With r2SCAN+rVV10, we obtain for an In$_{Nb}$ center (site 2 of 2) in orthorhombic ordered NbW$_{0.5}$Mo$_{0.5}$S$_{4}$ [Pmm2, orthorhombic] (site fraction 1/4) (remark: doubtful: the cells may differ in a second way, such as a distortion that only some of them made, so their differences needn't come from the stated change) a density of states within about 0.4 eV of the Fermi level of 0.215 states/eV per atom.

Calculations on a NaTl-type LiZn(111) slab [Fd$\bar{3}$m, cubic] (7.1 Å thick film) with PBE+D3(BJ) (remark: doubtful: the k-mesh, or the interpolation on it, may be too coarse) yield a density of states within about 0.2 eV of the Fermi level of 0.328 states/eV per atom.

With LAK, we obtain for the (11-20) surface of h-ScN [P63/mmc] (9.2 Å film) an electron affinity of 2.06 eV.

Calculations on the (100) surface of GaAl4P5 [I-4] (17.3 Å film) with MS2 yield an electron affinity of 4.60 eV.

Calculations on monoclinic GaAl$_{5}$Sb$_{5}$As [Pm, monoclinic] with HSE06@PBE yield a computed band gap of 1.03 eV.

With HSE03, we obtain for the (010) surface of YSc2N3 [Immm] (9.3 Å film) an ionization potential of 3.73 eV.

With RPBE, we obtain for trigonal TiCr$_{3}$Fe$_{4}$S$_{8}$ (titanium chromium iron sulfide) [P$\bar{3}$m1, trigonal] (remark: not the ground state; doubtful: it includes the strain energy of another functional's geometry) a formation energy of -0.58 eV/atom.

With DFT-PBE, we obtain for a V$_{Ge}^{0}$ center in rhombohedral ordered MgSn$_{0.5}$Ge$_{0.5}$O$_{3}$ [R3, rhombohedral] (cell size N$_{atoms}$ = 40) a computed widest gap near the Fermi level of 2.494 eV and a computed gap between filled and empty levels of 0.000 eV.

Calculations on a Fe2P-type Pd$_{2}$Si(10$\bar{1}$0) slab (22.2 Å thick film) with DFT (LDA) yield a work function of 5.06 eV. When Pd2Si (P-62m) is measured, the work function is 5.1 eV (approximate mid-value of reported values).

Calculations on ScYGeSiO7 [P1, No. 1] with DFT-PBE yield a formation energy of -2.87 eV/atom.

Calculations on a cubic Mo(111) slab [Im$\bar{3}$m, cubic] (10.0 Å thick film) with DFT-PBE yield a surface energy of 3.00 J/m2. When Mo (Im-3m) is measured, the mean surface energy is 2.6 J/m².

With DFT-PBE, we obtain for the (11-20) surface of Nb2CN [P3m1] (6.6 Å film) a work function of 3.75 eV.

Calculations on the (11$\bar{2}$0) facet of rhombohedral Pb$_{4}$SnSe$_{5}$ (lead tin selenide) [R$\bar{3}$m, rhombohedral] (4.4 Å thick film) with DFT-PBE yield an electron affinity of 3.30 eV.

With DFT-PBEsol, we obtain for N-phase NaNbO$_{3}$ a static dielectric constant of 52.2. When NaNbO3 (Pbcm) is measured, the static permittivity is 260 (298 K, at 1 kHz).

With DFT-PBEsol, we obtain for a neutral Ni-on-Si antisite (next to 2 Co and 2 Ni) in Co3NiSi8 [Cmmm] (24-atom cell) a density of states within about 0.4 eV of the Fermi level of 0.416 states/eV per atom.

With SevenNet-0 (machine-learned potential), we obtain for the (100) facet of tetragonal TiCoNiSi$_{2}$ (titanium cobalt nickel silicide) [I$\bar{4}$m2, tetragonal] (5.4 Å thick film) a surface energy of 1.94 J/m2.

With DFT-PBEsol, we obtain for the (010) surface of InGaN2 [R-3m] (7.9 Å film) (remark: doubtful: it includes the strain energy of another functional's geometry) a surface energy of 1.73 J/m2.

With DFT (r2SCAN), we obtain for hexagonal SrPtSb (strontium platinum antimonide) [P$\bar{6}$m2, hexagonal] (at a (0001) biaxial strain of +0.75%, indices referred to the ordered structure's axes) a density of states within about 0.4 eV of the Fermi level of 0.458 states/eV per atom.

Calculations on an In$_{Sn}$ center (next to 2 S and 4 Se) in a sheet of Sn$_{2}$GeSSe$_{5}$ (In doping level: 16.7%) with DFT-PBEsol yield a largest spin moment on one atom of 0.128 μB.

Calculations on P substituting for B in hexagonal ReB2 [P63/mmc] (1 in 16) with DFT (r2SCAN) yield a lattice constant a of 2.937 Å, a lattice constant c of 7.505 Å, a mean distance from the doped site to its 3 nearest neighbours of 1.982 Å and a change in volume per atom of 2.946 %.

With DFT-PBEsol, we obtain for an orthorhombic Cu$_{2}$GeSe$_{3}$(100) slab [Imm2, orthorhombic] (4.0 Å thick film) a surface energy of 0.35 J/m2.

Calculations on an α-Zr(10$\bar{1}$0) slab (16.5 Å thick film) with RPBE (remark: doubtful: it includes the strain energy of another functional's geometry) yield a surface energy of 1.51 J/m2. In experiments on Zr (α (hcp), P63/mmc), the mean surface energy is 1.9 J/m².

With r2SCAN+rVV10, we obtain for a P$_{C}$ center in monoclinic CaC$_{2}$-II (site fraction 1/16) (remark: doubtful: it includes the strain energy of another functional's geometry) a substitution energy of 1.16 eV.

With PBE+D3(BJ), we obtain for hexagonal MoVS$_{2}$Se$_{2}$ [P$\bar{6}$m2, hexagonal] a lattice constant a of 3.217 Å and a lattice constant c of 12.01 Å.

With DFT-PBEsol, we obtain for the (010) facet of monoclinic AlTaO$_{4}$ (aluminum tantalum oxide) [C2/c, monoclinic] (5.0 Å thick film) an ionization potential of 6.79 eV.

With DFT-PBE, we obtain for a V$_{Cu}^{0}$ center in 2H-GaCuO$_{2}$ (pure-element reservoirs, 32-atom supercell) a formation energy of 0.95 eV.

Calculations on an As$_{Se}$ center (4-fold site) in orthorhombic GeSc$_{2}$Se$_{2}$Te$_{2}$ [Imm2, orthorhombic] (As doping level: 25%) with mBJ yield a computed widest gap near the Fermi level of 0.298 eV and a computed gap between filled and empty levels of 0.000 eV.

With DFT (r2SCAN), we obtain for an orthorhombic ordered CdS$_{0.8}$Se$_{0.2}$(100) slab [Imm2, orthorhombic] (6.2 Å thick film) an electron affinity of 3.91 eV.

With DFT-PBE, we obtain for a Mg$_{Bi}$ center (site 2 of 2) in a sheet of Bi$_{2}$InSbS$_{2}$Te$_{4}$ (site fraction 1/4) (remark: doubtful: it includes the strain energy of another functional's geometry) a substitution energy of -0.57 eV.

Calculations on Se substituting for S (site 4 of 4) in 6R-TaS2 [R3m] (1 in 16) with DFT (r2SCAN) (remark: doubtful: it includes the strain energy of another functional's geometry) yield a substitution energy of 0.36 eV.

Calculations on the (100) facet of tetragonal TiAg intermetallic [P4/nmm, tetragonal] (7.1 Å thick film) with DFT (LDA) yield a density of states within about 0.2 eV of the Fermi level of 0.906 states/eV per atom.

Calculations on a V$_{Zn}^{0}$ center (site 5 of 7) in monoclinic ordered Hg$_{0.125}$Zn$_{0.875}$S$_{0.75}$Se$_{0.25}$ [Cm, monoclinic] (cell size N$_{atoms}$ = 32) with DFT-PBE yield a mean outward shift of the defect site's first shell of neighbours of -0.068 Å and a largest shift of a host atom of 0.174 Å.